r²SCAN+SOC run on Ta2WAl (space group P4/mmm), (110) surface, 9.4 Å film finished: surface formation energy = 2.4 J/m²
HSE06 run on Al3As6Ga4Sb (space group Cm), neutral missing aluminum atom (site 1 of 3), periodic cell with 56 atoms (remark: doubtful) finished: calculated widest gap in the density of states around EF = 0.608 eV
r²SCAN-L run on Ga19N9P12Pb2 (space group P1), dopants close together (remark: doubtful: it includes the strain energy of another functional's geometry) finished: E(pair) − E(isolated defects) = -2.957 eV
r²SCAN run on BrClO2Sc2, substitutional selenium impurity at the bromine site in a sheet, 1 of 4 replaced (remark: doubtful) finished: VBM depth below vacuum = 7.1 eV
PBEsol run on Ga8Mg3Sr3 (space group C2/m), substitutional aluminum impurity at the gallium site (5-fold site), 1 of 16 replaced finished: density of states within about 0.4 eV of the Fermi energy = 0.317 states/eV per atom
PET-OMat-S (machine-learned potential) run on ScMnRuSi2 (space group I-4m2), (100) surface, 5.8 Å film finished: surface formation energy = 2.1 J/m²
r²SCAN+SOC run on MnRh2Al (space group Fm-3m) finished: net spin moment = 1.1 μB/atom
r²SCAN+SOC run on Ta2MoPd (space group P4/mmm), (110) surface, 9.1 Å film finished: surface formation energy = 2.3 J/m²
HSE06 run on (11-20) In2MgRh3 surface (space group P-3m1), 8.9 Å thin film (remark: doubtful: it includes the strain energy of another functional's geometry) finished: surface formation energy = 1.6 J/m²
r²SCAN run on MoN8Ta2W5 (space group P1) finished: density of states within about 0.4 eV of the Fermi energy = 0.435 states/eV per atom
r²SCAN+SOC run on (100) Ga3Hf3Zn surface (space group C2/m), 9.5 Å thin film finished: calculated band gap Eg = 0.0 eV
HSE03 run on Fe3IrSi4Sr4 (space group P-4m2) finished: density of states within about 0.4 eV of the Fermi energy = 0.526 states/eV per atom
PBEsol run on (10-10) IrNi2Zn3Zr3 surface (space group P-62m), 18.3 Å thin film finished: E_vac − EF = 3.9 eV
PET-OMat-S (machine-learned potential) run on ZrIn2Al (space group I4/mmm), (100) surface, 8.2 Å film finished: surface formation energy = 1.2 J/m²
HSEsol run on Rb2Mn3O4 (space group P-1) (remark: not the ground state) finished: calculated widest gap in the density of states around EF = 1.276 eV, calculated HOMO-LUMO gap = 1.276 eV, maximum spin magnetic moment on a single atom = 4.222 μ_B
WC run on GaPdRh (space group I4mm) finished: density of states within about 0.4 eV of the Fermi energy = 0.682 states/eV per atom